Calculated properties

## calcite CaCO3 [R-3c]
HSE06@PBE results
calculated band gap: 7.19 eV

## fluorite-type SrCl2 [Fm-3m]
r2SCAN+D3(BJ)-ATM results
remark: doubtful
mean electron effective mass: 0.72 m_e

## Ti-Ta-Al compound TiTaAl2 [P3m1]
r2SCAN results
density of states within about 0.4 eV of the Fermi level: 0.759 states/eV per atom

## Hf2ZrNbO8 [Pmm2]
revPBE results
calculated band gap: 0.00 eV